PBEsol predicts that zinc-blende SiGe [F-43m] has a G_VRH of 57.49 GPa, a modulus of elasticity (Hill average) of 139.5 GPa, a stiffness matrix element C11 of 138.3 GPa, a stiffness matrix element C12 of 52.41 GPa and a stiffness matrix element C44 of 69.90 GPa.